Ba2Sr3Ca9 (Immm) was studied in r2SCAN meta-GGA, where its nearest-neighbour Ca–Ca distance equals 3.71 angstrom, its nearest-neighbour Sr–Sr distance equals 3.82 angstrom, its Sr–Ca nearest-neighbor distance equals 3.99 angstrom and its Ba–Sr nearest-neighbor distance equals 4.01 angstrom.
Within r2SCAN meta-GGA, Na₅GdMo₄O₁₆ (I4₁/a) is found to have a Mo–O nearest-neighbor distance of 1.74 angstrom, a Na–O nearest-neighbor distance of 2.29 angstrom and a Gd–O nearest-neighbor distance of 2.39 angstrom.
MgF2·2H2O (C2/m) was studied in r2SCAN+rVV10, where its O–H nearest-neighbor distance equals 0.98 angstrom, its H–F nearest-neighbor distance equals 1.73 angstrom and its Mg–F nearest-neighbor distance equals 1.98 angstrom.
Within r2SCAN meta-GGA, Sc₄TiRh₅ (P4/mmm) is found to have a Ti–Rh nearest-neighbor distance of 2.68 angstrom and a Sc–Rh nearest-neighbor distance of 2.76 angstrom.
Within r2SCAN+rVV10, C₆H₆LaNO₈S (P1̄) is found to have a La–O nearest-neighbor distance of 2.43 angstrom.
AcB₁₂H₁₂ (P31c) was studied in r2SCAN meta-GGA, where its B–H nearest-neighbor distance equals 1.20 angstrom and its Ac–H nearest-neighbor distance equals 2.59 angstrom.
Tl2CrPaSe4 (P2/m) was studied in r2SCAN+rVV10, where its Cr–Se nearest-neighbor distance equals 2.68 angstrom, its Pa–Se nearest-neighbor distance equals 2.82 angstrom and its Tl–Se nearest-neighbor distance equals 3.21 angstrom.
Within r2SCAN meta-GGA, YPd₃Ge₂ (C2/m) is found to have a Pd–Ge nearest-neighbor distance of 2.41 angstrom, an Y–Pd nearest-neighbor distance of 3.06 angstrom and an Y–Ge nearest-neighbor distance of 3.07 angstrom.